Simulation summary

Compound	System	Functional	Remark	Result
reaction Ir(MeCp)(chd)* → Ir(cyclo[C(CH2)CHCHCHCH])(chd)* + H* on Ir(211) precovered with 5.5 H per nm²	1.82 nm² cell, chd: 1,3-cyclohexadiene	harmonic transition-state theory on rev-vdW-DF2	this method missed its lab check on clean surfaces' barriers; an adsorbate's ring lies on the surface, and has nearly left its metal; may be too fast, as any rise to the separated fragments isn't counted	lg(k_fwd/s⁻¹) at 200 °C 8.5; lg(k_fwd/s⁻¹) at 300 °C 9.4; lg(k_fwd/s⁻¹) at 400 °C 10.0
dissociation of adsorbed HCOOH into adsorbed COOH and H on CH2CHCH2-precovered Rh(211) (2.8 CH2CHCH2 per nm²)	surface cell area 1.07 nm²	harmonic transition-state theory on r²SCAN+rVV10//rev-vdW-DF2	the same calculation in rev-vdW-DF2 missed its lab check on clean surfaces' barriers; the layer rearranges into a higher form than its reference, and a lower one may exist; the slab's lower magnetic state isn't used	lg(k_fwd/s⁻¹) at 200 °C 11.0; lg(k_fwd/s⁻¹) at 300 °C 11.3; lg(k_fwd/s⁻¹) at 400 °C 11.4; log₁₀(k_−1/s⁻¹), reverse step, per site with θ = 1 for each reacting adsorbate, T = 300 °C 4.2
dissociation of adsorbed MoO2Br2 into adsorbed MoO2Br and Br on CO-precovered Mo(321) (7.2 CO per nm²)	surface cell area 1.11 nm²	harmonic transition-state theory on optB88-vdW//rev-vdW-DF2	the same calculation in rev-vdW-DF2 missed its lab check on clean surfaces' barriers; the layer rearranges into a higher form than its reference, and a lower one may exist; it may split as it lands; the saddle has no imaginary mode on a rigid slab; may be too fast, as any rise to the separated fragments isn't counted	lg(k_fwd/s⁻¹) at 200 °C 6.6; lg(k_fwd/s⁻¹) at 300 °C 7.6; lg(k_fwd/s⁻¹) at 400 °C 8.4